{"formula": "tetragonal Pb4CdS5", "sg": "I4, #79", "xc": "PBEsol", "E_f [eV/atom]": -0.54}
{"formula": "Nb2Ni3Si4", "sg": "P-3m1", "xc": "OFR2", "E_f [eV/atom]": -0.29}
{"formula": "hexagonal LaSeH", "sg": "P-6m2, #187", "xc": "MACE-MPA-0+D3(BJ) (machine-learned potential)", "E_f [eV/atom]": -1.63}
{"formula": "orthorhombic AgZn5", "sg": "Cmmm, #65", "xc": "PET-OMat-S (machine-learned potential)", "E_f [eV/atom]": -0.01}
{"formula": "trigonal MnBi2O6", "sg": "P-31m, #162", "xc": "LDA", "remark": "not the ground state; doubtful: it includes the strain energy of another functional's geometry", "E_f [eV/atom]": -1.24}
{"formula": "orthorhombic MoNb2C", "sg": "Cmcm, #63", "xc": "PET-OMat-S (machine-learned potential)", "E_f [eV/atom]": -0.02}
{"formula": "monoclinic GaBNP", "sg": "C2/m, #12", "xc": "HSE06", "remark": "doubtful: it includes the strain energy of another functional's geometry", "E_f [eV/atom]": -0.32}
{"formula": "rhombohedral TaRuNiSi3", "sg": "R3m, #160", "xc": "r2SCAN", "E_f [eV/atom]": -0.36}
{"formula": "rhombohedral Mg4NiPd2Ag", "sg": "R-3m, #166", "xc": "PBEsol", "E_f [eV/atom]": -0.42}
{"formula": "rhombohedral V2IrCo", "sg": "R-3m, #166", "xc": "HSE06", "remark": "not the ground state; doubtful", "E_f [eV/atom]": -0.42}
{"formula": "rhombohedral ordered Sn0.5Ge0.5Te", "sg": "R-3m, #166", "xc": "mBEEF", "E_f [eV/atom]": -0.11}
{"formula": "tetragonal Cr4Mg", "sg": "I4/m, #87", "xc": "LDA", "remark": "doubtful: it includes the strain energy of another functional's geometry", "E_f [eV/atom]": 0.35}
{"formula": "cubic Hf3Pt", "sg": "Pm-3n, #223", "xc": "r2SCAN", "E_f [eV/atom]": -0.56}
{"formula": "orthorhombic La2CoN3", "sg": "Immm, #71", "xc": "HSE06", "E_f [eV/atom]": -0.91}
{"formula": "grumiplucite (HgBi2S4)", "xc": "PBEsol", "E_f [eV/atom]": -0.36}
{"formula": "LaInS2", "sg": "R-3m", "xc": "HSE06", "remark": "doubtful: it includes the strain energy of another functional's geometry", "E_f [eV/atom]": -1.56}
{"formula": "orthorhombic indium selenochloride (InSeCl)", "sg": "Pmmn, #59", "xc": "rev-vdW-DF2", "E_f [eV/atom]": -0.80}
{"formula": "hexagonal NbRe3S2Se6", "sg": "P-6m2, #187", "xc": "LDA", "remark": "doubtful: it includes the strain energy of another functional's geometry", "E_f [eV/atom]": -0.36}
{"formula": "cubic indium digermanate", "xc": "SevenNet-0 (machine-learned potential)", "E_f [eV/atom]": -1.64}
{"formula": "K3MgZn2Sb3O12", "sg": "C2", "xc": "r2SCAN", "remark": "doubtful: it includes the strain energy of another functional's geometry", "E_f [eV/atom]": -1.71}
{"formula": "IrBiTe", "sg": "Pmn21", "xc": "SCAN", "remark": "doubtful: it includes the strain energy of another functional's geometry", "E_f [eV/atom]": -0.34}
{"formula": "Ca2MgMoO6", "sg": "C2/m", "xc": "r2SCAN", "remark": "doubtful: it includes the strain energy of another functional's geometry", "E_f [eV/atom]": -2.92}
{"formula": "trigonal nickel diselenide (NiSe2)", "sg": "P-3m1, #164", "experiment": "NiSe2 (Pa-3): formation enthalpy -26 kcal/mol (298 K)", "xc": "rVV10", "E_f [eV/atom]": -0.26}
{"formula": "triclinic Sn6H16O4P2", "sg": "P-1, #2", "xc": "LDA", "remark": "doubtful: it includes the strain energy of another functional's geometry", "E_f [eV/atom]": -0.31}
{"formula": "ZnAl4Sb4S", "sg": "R3m", "xc": "SevenNet-0 (machine-learned potential)", "E_f [eV/atom]": -0.29}
{"formula": "tetragonal SrPtCuGe2", "sg": "I-4m2, #119", "xc": "r2SCAN", "E_f [eV/atom]": -0.61}
{"formula": "Co2SSe", "sg": "I-42d", "xc": "PBEsol", "E_f [eV/atom]": -0.26}
{"formula": "tetragonal MoZrTi2O8", "sg": "P422, #89", "xc": "HSE06", "remark": "doubtful: it includes the strain energy of another functional's geometry", "E_f [eV/atom]": -2.91}
{"formula": "SrNi2Ge2", "sg": "I4/mmm", "xc": "rVV10", "E_f [eV/atom]": -0.49}
{"formula": "Be8Ta3Ti", "sg": "Fmmm", "xc": "r2SCAN", "E_f [eV/atom]": -0.22}
{"formula": "tetragonal VRu3", "sg": "I4/mmm, #139", "xc": "PBEsol", "E_f [eV/atom]": -0.05}
{"formula": "orthorhombic BaLi4P2", "sg": "Cmmm, #65", "xc": "r²SCAN+D3(BJ)", "E_f [eV/atom]": -0.79}